Computed values

| compound | system | theory | remark | result |
|---|---|---|---|---|
| SiF3 adsorbed on Mo(321) | - | r2SCAN+rVV10//rev-vdW-DF2 | the same calculation in rev-vdW-DF2 missed its lab check | formation energy (against HF(g), SiH4(g) and H2(g)) -5.81 eV |
| atomic H coadsorbed with 9.8 preadsorbed O atoms per nm² on Ru(0001) | lateral cell area: 1.02 nm² | r2SCAN+rVV10//rev-vdW-DF2 | the same calculation in rev-vdW-DF2 missed its lab check on clean surfaces | formation energy (against H2(g)) -0.30 eV; change in adsorption energy from the clean surface (positive if weaker) 0.42 eV |
| Ti(N(CH3)2)2Cp adsorbed on Si-terminated TiSi(210) (axes b < c < a) | - | rev-vdW-DF2 | this method missed its lab check | formation energy (against Ti(s), CH4(g), NH3(g) and H2(g)) 5.67 eV |
| Cp adsorbed on Al/Ni-terminated NiAl(110) precovered with 0.6 Ni(Cp) per nm² | lateral cell area: 1.64 nm² | rev-vdW-DF2 | this method missed its lab check on clean surfaces | formation energy (against CH4(g) and H2(g)) 5.41 eV |
| Cl on O's site in amorphous In-Ga-Zn oxide (In:Ga:Zn = 10:1:1) | at an O site originally bonded to Ga at 1.86 Å, Ga at 1.87 Å, Zn at 1.97 Å, Fermi level at the conduction band minimum, against ½Cl2 and ½O2 | DFT-r2SCAN | a learned potential made the glass; not checked against measurements; one site in one model; includes a lasting rearrangement of the glass | formation energy (charge +1) 0.87 eV |
| AlHCl/Al₃Sc(111) with mixed Al/Sc termination | - | RPBE//rev-vdW-DF2 | the same calculation in rev-vdW-DF2 missed its lab check | formation energy (against Al(s) and HCl(g)) -1.55 eV |
| SiH3SiH2 adsorbed on Co/Si-terminated CoSi(100) precovered with 12.8 Si per nm² | 1.17 nm² cell | r2SCAN+rVV10//rev-vdW-DF2 | the same calculation in rev-vdW-DF2 missed its lab check on clean surfaces; the slab's lower magnetic state isn't used | formation energy (against SiH4(g) and H2(g)) -0.60 eV; change in adsorption energy from the clean surface (positive if weaker) 2.20 eV |
| substitutional N at the O site in a-InGaZnO with In:Ga:Zn = 5:1:6 | on O site, pre-defect bond distances to Ga/In/In = 1.84/2.06/2.16 Å, EC − EF = 0, w.r.t. ½N₂ and ½O₂ | DFT-r2SCAN | a learned potential made the glass; not checked against measurements, and a related check on crystals missed; a single hole may be bound too weakly; one site in one model | formation energy (charge 0) 4.59 eV |
| Ni(tmeda) adsorbed on Ni/Si-terminated NiSi(111) | tmeda: tetramethylethylenediamine | rev-vdW-DF2 | this method missed its lab check | formation energy (against Ni(s), CH4(g), NH3(g) and H2(g)) 3.07 eV |
| SiOC(CF3)(CHC(CF3)(O)) adsorbed on Rh(211) | - | rev-vdW-DF2 | this method missed its lab check | formation energy (against H2O(g), CH4(g), SiH4(g), HF(g) and H2(g)) 5.22 eV |
| Sc(CH3NC(CH3)NCH2)(Me-amd) adsorbed on Sc/Si-terminated ScSi(010) (axes c < a < b) | Me-amd: N,N'-dimethylacetamidinate | RPBE//rev-vdW-DF2 | the same calculation in rev-vdW-DF2 missed its lab check | formation energy (against Sc(s), CH4(g), NH3(g) and H2(g)) 7.63 eV |
| F_O defect in a-In-Zn-O (In/Zn = 1/1) | O site with original O–In bond lengths of 2.10, 2.14, 2.17 and 2.18 Å, EF at the CBM, referenced to ½F₂ and ½O₂ | HISS | a learned potential made the glass; not checked against measurements; one site in one model | formation energy (charge +1) -0.73 eV; formation energy (charge -1) 1.22 eV |
| interstitial O near the interface of amorphous HfO2 on amorphous InGaZnO4 | 1.8 Å into the amorphous HfO2 from interface 1, bonded to 3 Hf at charge +2, bonded to 1 Ga + 2 Hf + 1 In at charge -2, Fermi level at the VBM of amorphous InGaZnO4, against O2 molecules | HISS | one site in one model; the defect moves or rebonds away from this site; not checked against measurements | formation energy (charge +1) -1.25 eV; formation energy (charge 0) 0.57 eV; formation energy (charge -1) 4.16 eV |
| F on O's site in amorphous InGaZnO4 (cooled at 3 K/ps) | at an O site originally bonded to Ga at 1.87 Å, Zn at 2.06 Å, In at 2.12 Å, Fermi level at the conduction band minimum, against ½F2 and ½O2 | DFT-r2SCAN | a learned potential made the glass; not checked against measurements; one site in one model | formation energy (charge -1) 0.63 eV |
| tetragonal WSi₂(112) slab, Si-terminated, with adsorbed atomic P | - | rev-vdW-DF2 | this method missed its lab check; the surface itself rearranges | formation energy (against PH3(g) and H2(g)) -1.14 eV |
| adsorbed SiC on Ir(211) | - | RPBE//rev-vdW-DF2 | the same calculation in rev-vdW-DF2 missed its lab check | formation energy (against CH4(g), SiH4(g) and H2(g)) 0.40 eV |